DFT results

r²SCAN on r²SCAN+rVV10 geometries predicts that one Ne atom in densified amorphous SiO2 (at one cell's lowest site, centred 3.02 Å from the nearest atom of the undisturbed glass, closest contacts Ne to O 3.03 Å and Ne to O 3.05 Å) (remark: not checked against measurements; the glass is a bond-switching model) has a solution energy (from the free gas, negative if bound) of -0.08 eV.
PBE0-D3(BJ)/SMD//B3LYP-D4 with 12 explicit outer waters predicts that the ligand exchange reaction [Cu(H₂O)₆]²⁺ + C₂H₄N₄ → [Cu(C₂H₄N₄)(H₂O)₅]²⁺ + H₂O in water (ligand, in any protonation state: 3-amino-1,2,4-triazole) (remark: the same calculation in ωB97M-V/SMD missed its lab check; the method's mean absolute error on like measurements is 2.2 log units) has a log10 of the binding constant at 25 °C of 5.6.
ωB97M-V without VV10//ωB97X-D3(BJ) predicts that gaseous TeI3 (name: tellurium triiodide) has a dipole moment of 1.01 D.
r²SCAN on HSE06 geometries gives the Mg(In)–F(O) center in cubic indium sesquioxide (charge +1, spin 1/2, on the In site with 6 O at a mean 2.18 Å, about C1 symmetry, nucleus: Mg with 5 O at 2.07 to 2.22 Å and 1 F at 2.14 Å, part of the defect, 2.22 Å from the atom with the most spin) a quadrupole coupling eQVzz/h of ²⁵Mg of 6.51 MHz and a net spin on the atom (in its Voronoi cell) of -0.004 electrons.
scalar-relativistic r²SCAN gives an isolated neutral Be–W atom pair (lowest-energy electronic state found) an energy of the next electron configuration found above the lowest (0.45 Å apart) of 0.84 eV, an energy of the next electron configuration found above the lowest (0.5 Å apart) of 0.82 eV, an energy of the next electron configuration found above the lowest (0.6 Å apart) of 0.77 eV, an energy of the next electron configuration found above the lowest (0.7 Å apart) of 0.75 eV, an energy of the next electron configuration found above the lowest (0.8 Å apart) of 0.75 eV and an energy of the next electron configuration found above the lowest (0.9 Å apart) of 0.76 eV.
r²SCAN with semicore states gives a Ga atom (bonded to 5 O at 1.87 to 2.01 Å) in a-InGaZnO₄ cooled at a rate of 270 × 10¹² K/s (melt-quench model no. 8, without defects) (remark: such values missed their lab check; a learned potential made the glass) a quadrupole coupling C_Q of ⁷¹Ga of 14.6 MHz.
ωB97M-V/SMD//B3LYP-D4 predicts that the second intermediate in the cleavage of the Si–O bond of the SiO₂ cluster model Si(OSiH₃)₂F-OSiH₃ by NH₂O⁻ in aqueous solution (3 further explicit waters, etchant at 1 mol/L, associative path; at this point: adduct) has a Si-O Wiberg bond order (bond to the leaving group) of 0.52, an intrinsic atomic orbital charge on the central Si of 1.82 e and an intrinsic atomic orbital charge on the leaving O of -1.02 e.
CCSD(T)//ωB97X-D3(BJ) gives the loss of Br⁻ from WClBr₃ on gas-phase electron attachment to leave neutral WClBr₂ (remark: not checked against measurements) a thermochemical threshold energy at 0 K of -0.09 eV.
HSE06 gives an O atom (bonded to 3 Al at 1.77 to 2.04 Å and 1 Zr at 2.76 Å; 2.4 Å from the defect's centre; 1.6 Å into the amorphous Al2O3 from the interface) at an O vacancy (charge +2; 0.3 Å into the amorphous Al2O3 from the interface) in a stack of a-ZrO₂/a-Al₂O₃ stack (remark: one small model of the interface; includes a wider rearrangement of the stack; atoms move off their sites; the defect has rebonded away from its first site) an intrinsic-atomic-orbital (IAO) charge of O (ground state) of -0.90 e.
PBE0-D3(BJ) gives the gas-phase reaction AlH → Al + H (remark: not checked against measurements) a bond dissociation enthalpy at 298 K of 283.7 kJ/mol and a reaction entropy at 298 K and 1 bar of 91 J/(mol K).
LAK + Boltzmann transport with a constant mean free path gives D024 ZrPt₃ [No. 194] (at the r2SCAN equilibrium geometry) (remark: not checked against measurements) a transverse orbital magnetoresistance Δρ/ρ (averaged over three axes, with field times mean free path at 100 T nm) of 1.5 %, a transverse orbital magnetoresistance Δρ/ρ (averaged over three axes, with field times mean free path at 1000 T nm) of 61 %, a longitudinal orbital magnetoresistance Δρ/ρ (averaged over three axes, with field times mean free path at 100 T nm) of 0.32 % and a longitudinal orbital magnetoresistance Δρ/ρ (averaged over three axes, with field times mean free path at 1000 T nm) of 6.1 %.
rev-vdW-DF2 gives dissociation of adsorbed AlH₂F into AlH₂* and F* on Al-terminated RuAl(100) (remark: this method puts whole depositions too far uphill) a reaction energy (each species adsorbed separately) of 0.30 eV.
ωB97M-V/C-PCM//B3LYP-D4 predicts that Ge-Si bond rupture by the HF₂⁻ anion in aqueous media for the native-oxide-capped SiGe cluster model Ge(OSiH₃)₃-SiH₃ (microsolvated by 3 extra waters, 1 mol/L etchant, associative route) (remark: this method missed its lab check; the change with temperature is unreliable; B3LYP-D4 and ωB97M-V disagree, so the saddle may be misplaced; ωB97M-V's barriers for Ge and SiGe are far above those from measured etch rates) has a log10 of the Eyring rate per bond in s⁻¹ (80 °C, 1 mol/L of etchant) of -14.2.
r2SCAN predicts that a Ga atom (with a share of the trapped electrons; neighbours O at 1.87, 1.88 and 1.95 Å; nearest metal Zn at 2.72 Å; 1.56 Å from the defect) at an O vacancy (charge 0; the missing O was bonded to 1 Ga and 2 Zn; nearest metals Ga at 1.6 Å, Zn at 1.7 Å, Zn at 1.8 Å, In at 3.0 Å and Ga at 3.4 Å) in non-crystalline In–Ga–Zn oxide with [In]:[Ga]:[Zn] = 5:1:3 (remark: such values missed their lab check; a learned potential made the glass) has a quadrupole coupling C_Q of ⁷¹Ga of 14.0 MHz and a field-gradient asymmetry η of 0.10.
r²SCAN+rVV10 predicts that a surface O atom (bonded to H and 3 Al; donating an H bond to O; 2.9 Å below the surface's top heavy atom) of Al₂O₃ (amorphous, 7.2 surface OH per nm²) (remark: one small patch, and a learned potential made the glass; the surface is metastable, as it has a lower form) has a bond length O-H of 1.05 Å, a shortest bond length O-Al of 1.82 Å, a longest bond length O-Al of 2.17 Å and a hydrogen-bond length from H to its acceptor (donated to O) of 1.47 Å.
r²SCAN on r²SCAN+rVV10 geometries predicts that a Hf atom (in C9H24HfN3; bonded to 3 N, and to Si of the surface) of the adsorbed product of the step Si-H* + Hf(NEtMe)4 → Si-Hf(NEtMe)3* + HNEtMe on Si0.5Ge0.5(100)-(2×1), with one H on each dimer atom (coverage 0.82 per nm²) (remark: one random arrangement of the alloy; the product may have lower forms) has a Bader charge of Hf (ground state) of 2.15 e, a Bader charge of Hf (with the core hole, counting its charge) of 1.99 e and an adsorbate's gain of Bader electrons with the core hole (which overstates the charge transfer) of 0.44.